Simulation summary

crystal & space group & system & method & result \\
\hline
Ga$_2$InScN$_4$ & Cm & - & r2SCAN & mean atomic volume 10.9 A^3/atom \\
Bi2STeF2 & P3m1 & - & optPBE-vdW & softest optical mode frequency at q = 0 (negative if unstable) 19.41 cm^-1 \\
delta-Pd2Al3 & P-3m1 & +1% biaxial strain in the (11-20) plane & SCAN & mean atomic volume 15.8 A^3/atom \\
AlMn$_2$Ge & I4mm & uniaxial [110] strain of -1% & optPBE-vdW & mean atomic volume 13.7 A^3/atom \\